First-principles data

formula & space group & case & method & remark & surface energy γ [J m⁻²] \\
\hline
Ni4FeS4(112) surface & I-42m & - & DFT (r2SCAN) & - & 0.59 \\
BaMg2Bi2(20-21) surface & P-3m1 & - & DFT (r2SCAN) & - & 0.47 \\
PoO2 & Pbca & (111) surface & DFT (r2SCAN) & - & 0.47 \\
Sc3HgN(100) surface & Pm-3m & - & r²SCAN+rVV10 & - & 1.78 \\
WGeAs(20-1) surface & C2/m & - & DFT (LDA) & - & 1.52 \\
N-wollastonite (YSiO2N) & C2/c & (112) surface & DFT (r2SCAN) & - & 1.37 \\
V5Ge3 & I4/mcm & (110) surface & r²SCAN+rVV10 & - & 2.29 \\
CsAsTeO6 & P312 & (0001) surface & DFT (r2SCAN) & - & 0.35 \\
In2BiTe(01-12) surface & R-3m & - & r²SCAN+rVV10 & - & 0.61 \\
CaS2O7 & P21/c & (001) surface & DFT (r2SCAN) & - & 0.30 \\
CaAg5In(301) surface & Pnma & - & DFT (r2SCAN) & - & 0.86 \\
Ho4Tl5 & P63/mcm & (11-22) surface & DFT (r2SCAN) & - & 0.88 \\
Sr3CdO(112) surface & P4/mmm & - & r²SCAN+rVV10 & - & 0.65 \\
L10 PdCd(211) surface & - & - & DFT (r2SCAN) & - & 1.25 \\
ordered Ba0.5Sr0.4375Ca0.0625TiO3(112) surface & I4/mmm & - & DFT (r2SCAN) & - & 1.34 \\
Ag6Au3Cd2(02-1) surface & P-1 & - & DFT (r2SCAN) & - & 0.86 \\
MnFeB(101) surface & C2/m & - & DFT (r2SCAN) & - & 2.37 \\
Sc2NiAl8(112) surface & P4/mmm & treated as non-magnetic & DFT (r2SCAN) & - & 1.52 \\
SrRh4As12(100) surface & Im-3 & - & DFT (r2SCAN) & - & 0.67 \\
Hf2S(10-10) surface & P6_3/mmc & - & DFT (r2SCAN) & - & 1.84 \\
Hf3FeSi3(20-1) surface & C2/m & - & DFT (r2SCAN) & - & 2.03 \\
Mg2SnGeN4 & Pmn21 & (120) surface & r²SCAN+rVV10 & - & 1.87 \\
MnCo5Ga6(001) surface & Immm & - & DFT (r2SCAN) & - & 1.40 \\
Ta3MoCo2(133) surface & Fmm2 & treated as non-magnetic & DFT (r2SCAN) & - & 3.15 \\
Hf3Co2Zn3(20-21) surface & P-62m & - & DFT (r2SCAN) & - & 1.86 \\
Ba17Cr12RhS36 & P1 & (1-11) surface & DFT (r2SCAN) & perhaps lowered by a distortion & 0.63 \\
Fe7Co4Ga & P4/mmm & (113) surface & DFT (r2SCAN) & - & 2.53 \\
Ca3Ni4Ge4 & Immm & (121) surface, no spin & DFT (r2SCAN) & - & 0.89 \\
Sc2Au(013) surface & Pnma & - & DFT-PBEsol & - & 1.54 \\
AgCuHgGeTe4(123) surface & I-4 & - & r²SCAN+rVV10 & - & 0.46 \\
Rb4BaI6(10-11) surface & R-3c & - & r²SCAN+rVV10 & - & 0.21 \\
ordered KTe0.5Se1.5(102) surface & P2_1/c & - & r²SCAN+rVV10 & - & 0.23 \\